First-principles data

Within r²SCAN, a neutral S vacancy (next to 2 Mo and 1 Ti) in a sheet of TiMoReS6 (27-atom cell) is found to have a work function of 5.45 eV.

The (110) face of V2MoPd (space group P4/mmm) (10.8 Å film) was studied in HSE06, where its work function equals 4.37 eV.

The (001) face of Hf2CuSi4 (space group Cmcm) (3.6 Å film) was studied in PBEsol, where its work function equals 4.52 eV.

The (10-10) face of W6Ag (space group R-3) (3.4 Å film) was studied in HISS, where its work function equals 4.81 eV.